{"formula": "ZnTh(BO3)2", "sg": "No. 122", "xc": "HSE06 hybrid DFT", "calculated band gap [eV]": 5.73}